First-principles data

We ran PBE on triiron aluminide(110) surface (space group No. 225) (4.1 Å slab) and found that its surface energy per unit area is 2.10 J/m².
We ran SevenNet-0 (machine-learned potential) on the (110) surface of Ni2MgSn (space group Fm-3m) (8.6 Å film) and found that its surface energy per unit area is 0.80 J/m².
When Sn4As3(10-11) surface (space group No. 166) (7.0 Å slab) is calculated with PBEsol, the surface energy per unit area is 0.58 J/m².
When ilmenite-type magnesium metastannate(0001) surface (space group No. 148) (4.7 Å slab) is calculated with SevenNet-l3i5 (machine-learned potential), the surface energy per unit area is 0.81 J/m².